Calculated properties

Formula & Case & Functional & Remark & Result \\
\hline
bare Ge(100), with buckled dimers (p(2×2)) & C atom (bonded to 3 H and Al, and to Ge of the surface) of intact adsorbed AlMe3, coverage 0.78 per nm² & HSE06 ΔSCF on r2SCAN+rVV10 geometries & not checked against measurements; at best metastable, as a reacted form is lower & C 1s XPS chemical shift vs. gas-phase Al(CH3)3 (its C bonded to 3 H and Al) -0.17 eV \\
transition state of the gas-phase ligand exchange Pt(acac)2 + SiCl4 → Pt(acac)Cl + SiCl3OC(CH3)(CHC(CH3)(O)) & singlet path, step 2 of 2; acac: acetylacetonate & ωB97X-D3(BJ) & - & d(Si–O) for the bond formed by the reaction 1.74 Å; MBO of the Si–O bond that forms in the reaction 0.89 \\
Si-I & substitutional tellurium adjacent to substitutional tellurium ($\mathrm{Te_{Si}}$–$\mathrm{Te_{Si}}$), charge state 0 & r2SCAN & such values missed their lab check; one k-point can split like atoms by about 0.3 eV; the frozen core may make Si's shifts 10 to 20% too large & Si 2p ΔBE (initial state, defective minus perfect crystal, 2-atom average at 5.3 Å from the defect center) 0.13 eV \\
aqueous conversion of [WO2(C7H4O3)(OH)(H2O)]⁻ (octahedral, singlet, ligand bound by 1 carboxyl O and 1 phenolic O) to [WO2(C7H5O3)(OH)2]⁻ (trigonal bipyramidal, singlet, ligand bound by 1 carboxyl O, protonated at phenolic O) & balanced by liquid water; ligand, in any protonation state: salicylate & ωB97M-V/SMD//B3LYP-D4 with 12 explicit outer waters and a learned potential's vibrations & not checked against measurements; unsure by about 10 kJ/mol & Gibbs energy change under standard-state conditions at 25 °C 30.0 kJ mol⁻¹ \\
Si$_{2}$H$_{6}$* → 2 SiH$_{3}$* on acac-precovered Ru(0001) (1.9 acac/nm²) & 1.59 nm² cell, acac: acetylacetonate & harmonic transition-state theory on rev-vdW-DF2 & this method missed its lab check on clean surfaces' barriers; an adsorbate has partly split; it may split as it lands; the barrier may be too high, as the path starts above the reactants' lowest state; an earlier saddle may be higher & 200 °C forward rate constant, log10(k/s⁻¹) 2.8; 300 °C forward rate constant, log10(k/s⁻¹) 4.5; 400 °C forward rate constant, log10(k/s⁻¹) 5.8 \\
GaN(0001) with a 3/4 ratio of F to top-layer Ga, after replacement of 1.0 N per nm² with 3 F per N & periodic surface cell, 1.05 nm² in area & r2SCAN+rVV10 & a rebuilt layer, which a real surface needn't reach; from a provisional projection; the polar slab has an unscreened field & ICOHP before modification, averaged over the intact back bonds to the F and N neighbors of surface Ga that goes on to bind 1 added F -5.45 eV; average ICOHP per intact back bond to F or N on the modified surface, for surface Ga coordinated by 1 added F -5.04 eV \\
the reactant complex of the gas-phase abstraction SnCl2 + SiCl3 → SnCl + SiCl4 & doublet & r2SCAN-D4//ωB97X-D3(BJ) & not checked against measurements & enthalpy relative to the separated reactants at 298 K -72.9 kJ mol⁻¹ \\
one He atom on free-standing monolayer 1H-MoSe$_{2}$ with O in place of one Se of the upper face & - & r2SCAN+rVV10 & - & zero-point contribution to the permeation TS energy with respect to the isolated gas-phase species 0.089 eV \\